Q: What does DFT (r2SCAN) give for Cs2Tl3F5 (C2/m)?
A: The formation enthalpy is -2.23 eV/atom.

Task: estimate the r2SCAN+rVV10 result for C$_{10}$H$_{14}$N$_{2}$O$_{6}$S$_{2}$ (P2$_{1}$/c, #14).
Answer: formation enthalpy -0.48 eV/atom

Task: estimate the DFT (r2SCAN) result for Zn$_{8}$PtIr$_{2}$ (Cmmm, #65).
Answer: formation enthalpy -0.27 eV/atom

Q: What does DFT (r2SCAN) give for HfCeCa$_{2}$P$_{4}$ (P2/m, #10)?
A: The formation enthalpy is -1.47 eV/atom.

Task: estimate the r2SCAN+U result for V$_{2}$O$_{3}$F$_{3}$ (P1, #1).
Answer: formation enthalpy -2.67 eV/atom

Q: What does DFT (r2SCAN) give for Ga$_{7}$Sr$_{8}$ (P2$_{1}$3, #198)?
A: The formation enthalpy is -0.48 eV/atom.

Task: estimate the DFT (r2SCAN) result for TaZr$_{2}$Y$_{3}$N$_{6}$ (C2/m, #12).
Answer: formation enthalpy -1.83 eV/atom

Task: estimate the r2SCAN+rVV10 result for Hg$_{2}$LiBr$_{5}$ (P1, #1).
Answer: formation enthalpy -0.79 eV/atom